At the PBEsol level, GaSc2N3 in No. 139 (under an applied pressure of 6 GPa) shows a calculated bandgap of 0.26 eV.

According to PBEsol, Ag6AsPS8 in No. 6 has a mean atomic volume of 21.2 Å^3/atom.

According to PBEsol, ordered Mg0.5Hg0.5S in No. 26 (remark: doubtful) has an average high-frequency dielectric constant of 6.204, a directionally averaged lattice thermal conductivity κ_L at 300 K of 2.138 W/mK, an average κ_L at 300 K (isotopically pure) of 2.162 W/mK and a n_avg (long-wavelength limit, mean over directions) of 2.491.

According to MACE-MPA-0 (machine-learned potential), GaIrMgSr in No. 160 has a formation energy of -0.39 eV/atom.